Simulation summary

crystal & functional & remark & φBn [eV] & φBp [eV] \\
\hline
K/InGaAs2 (001) Schottky contact & r2SCAN with HSE06 band edges & this method failed a lab check: a barrier's change between two contacts on one III–V crystal; this method failed a lab check: a barrier's change between two nitrides or other such compounds on Si or Ge & -0.19 & 0.71 \\